Simulation summary

We ran r2SCAN+rVV10 on a short-circuited stack of SrO-terminated SrRuO3(001) bottom electrode, tetragonal P4mm BaTiO3 (001) film and Pd(001) top electrode (17 cation planes thick, ending in TiO2, cubic perovskite SrRuO3 and fcc Pd strained to fit the film, abrupt single-domain model, polarized away from the top interface) (remark: not checked against measurements; a band edge is near the Fermi level in r2SCAN+rVV10, so carriers may spill into the film) and found that its out-of-plane polarisation P⊥ (film-centre structure, zero field) is 31.2 μC/cm2. We ran r2SCAN+rVV10 on a shorted capacitor of tetragonal (P4mm) BaTiO3 (001) on SrO-ended SrRuO3(001) and under Ag(001) (17 cation planes thick, ending in TiO2, cubic perovskite SrRuO3 and fcc Ag strained to fit the film, abrupt single-domain model, polarized away from the top interface, reached by spontaneous reversal from the opposite polarity) (remark: not checked against measurements; carriers spilled into the film in r2SCAN+rVV10, so barriers and fields reflect a pinned band edge, not the interface) and found that its out-of-plane polarisation P⊥ (film-centre structure, zero field) is 35.6 μC/cm2.